DFT results

At the PBE0 level, LaYSc2O6 in Pmc21 shows a mean atomic volume of 12.7 Å³/atom.